First-principles data

Ca3MgGe8O20 [Pm]; r2SCAN meta-GGA; mean distance from Ca to its 8 nearest neighbours: 2.426 Å; mean distance from Mg to its 8 nearest neighbours: 2.371 Å
CaCdFe<sub>2</sub>Ge<sub>4</sub>O<sub>12</sub> [#5]; r2SCAN meta-GGA; mean distance from Ca to its 8 nearest neighbours: 2.505 Å; mean distance from Cd to its 8 nearest neighbours: 2.523 Å